First-principles data

gaseous TaI3, p = 10 Pa, p(N2) = 100 Pa
functional: unimolecular rate theory on ωB97M-V//PBE0-D3(BJ)
remark: this method missed its lab check on main-group rates; a ground state's spin is unsure
log10 of an upper bound on the total one-step unimolecular decomposition rate in s⁻¹ (100 °C): -28.7
log10 of an upper bound on the total one-step unimolecular decomposition rate in s⁻¹ (200 °C): -20.0
log10 of an upper bound on the total one-step unimolecular decomposition rate in s⁻¹ (300 °C): -14.5
log10 of an upper bound on the total one-step unimolecular decomposition rate in s⁻¹ (400 °C): -10.7

a-In2O3, O atom (bonded to 4 In; 3.93 Å from the defect) at an O vacancy holding two H (charge +2; as one H on metal and a hydroxyl; the missing O was bonded to 4 In; nearest metals In at 2.0 Å, In at 2.3 Å, In at 2.4 Å, In at 3.0 Å and In at 3.7 Å)
functional: HSE06 on r²SCAN geometries
remark: such values missed their lab check; a learned potential made the glass
quadrupole coupling C_Q of ¹⁷O: 2.75 MHz

gas-phase reaction IrI3 + NH3 → IrI2(NH2) + HI
functional: ωB97M-V//PBE0-D3(BJ)
remark: not checked against measurements; unsure, as CCSD(T) disagrees; a ground state's spin is unsure
reaction enthalpy at 298 K: 41.1 kJ/mol
Gibbs energy of reaction at 298 K and 1 bar: 46 kJ/mol
Gibbs energy of reaction at 500 K and 1 bar: 47 kJ/mol
Gibbs energy of reaction at 700 K and 1 bar: 48 kJ/mol

SiH2N(CH3)2* → SiHN(CH3)2* + H* on the Si-terminated tetragonal WSi2(112) surface
functional: rev-vdW-DF2
remark: this method missed its lab check
activation barrier from the adsorbed reactant: 0.53 eV

C15 Pd2Sr, r2SCAN-optimized geometry
functional: r²SCAN + Boltzmann transport with a constant mean free path
remark: not checked against measurements
transverse orbital magnetoresistance Δρ/ρ (averaged over three axes, with field times mean free path at 100 T nm): 1.3 %
transverse orbital magnetoresistance Δρ/ρ (averaged over three axes, with field times mean free path at 1000 T nm): 61 %
longitudinal orbital magnetoresistance Δρ/ρ (averaged over three axes, with field times mean free path at 100 T nm): 0.39 %
longitudinal orbital magnetoresistance Δρ/ρ (averaged over three axes, with field times mean free path at 1000 T nm): 8.0 %

Si(001)-(2×1), bare except at the reaction site, reaction AsHC(CH3)3* → AsH* + H* + CH2C(CH3)2(g) (β-hydride elimination; the group's β H atom goes to a surface Si atom that is two bonds from its site) at the two atoms of one dimer (Si-AsHC(CH3)3 and Si-H), 2.36 nm² simulation cell
functional: HSE06-D3(BJ)//r²SCAN+rVV10
remark: not checked against measurements; a bare dimer is flat rather than buckled in some state
activation barrier: 1.60 eV
reverse barrier (from the adsorbed products): 0.59 eV

F adatom on Al/Co-terminated CoAl(110)
functional: RPBE//rev-vdW-DF2
remark: the same calculation in rev-vdW-DF2 missed its lab check on binding energies
harmonic free energy of adsorption at 10 Pa (200 °C): -3.20 eV
harmonic free energy of adsorption at 10 Pa (300 °C): -2.99 eV
harmonic free energy of adsorption at 10 Pa (400 °C): -2.79 eV

amorphous Si3N4 with 4.3 NH2 and 4.3 NH per nm², reaction NH2* + MeSH → SMe* + NH3 (MeSH = methanethiol), 1.16 nm² cell
functional: rev-vdW-DF2//r²SCAN+rVV10
remark: r2SCAN+rVV10 missed its lab check on barriers; its edge-sharing tetrahedra may be unusually reactive; one patch of a glass that a learned potential made; the slab has a lower form
activation barrier (from the adsorbed state): 1.03 eV
transition-state energy (relative to the separated reactants): 0.45 eV